Simulation summary

Within DD-RSH-CAM, strontium on the gallium site in monoclinic Al$_7$GaN$_8$ in Cm, #8 (alloy with an ordered atomic arrangement) is found to have a distance from the Sr atom to its nearest neighbour, N (charge -1) of 2.28 Å and a displacement of the Sr atom from the lattice site (charge -1) of 0.01 Å.
Strontium on the tantalum site in orthorhombic N$_5$Ta$_3$ (Wyckoff position 4c, coordinated by 6 N at an average distance of 2.08 Å) was studied in HSE06 hybrid DFT (remark: this charge state isn't settled), where its distance from the Sr atom to its nearest neighbour, N (charge +1) equals 2.41 Å, its displacement of the Sr atom from the lattice site (charge +1) equals 0.46 Å, its distance from the Sr atom to its nearest neighbour, N (charge 0) equals 2.37 Å, its displacement of the Sr atom from the lattice site (charge 0) equals 0.39 Å, its distance from the Sr atom to its nearest neighbour, N (charge -3) equals 2.24 Å and its displacement of the Sr atom from the lattice site (charge -3) equals 0.06 Å.